ZrTi2B6 (space group P6/mmm); DFT (r2SCAN); shortest B–B distance: 1.72 angstrom; NN Ti–B separation: 2.43 angstrom; NN Zr–B separation: 2.46 angstrom
YNi4P2 (space group R-3m); DFT (r2SCAN); abs. cross section per particle volume (small sphere in water, 400–700 nm): 23 μm²/μm³; abs. cross section per particle volume (small sphere in water, 700–1350 nm): 6.8 μm²/μm³